DFT results

Crystal, Symmetry, System, Theory, Remark, Result
Na₂CoSnO₄, C2/m, +1% biaxial strain in the (001) plane, r2SCAN+rVV10, doubtful, hole mass (harmonic mean over directions) 7.148 m_e
ordered ZnS₀.₇₅Se₀.₂₅, P3m1, -, MS2, doubtful: it includes the strain energy of another functional's geometry, formation energy -0.8 eV per atom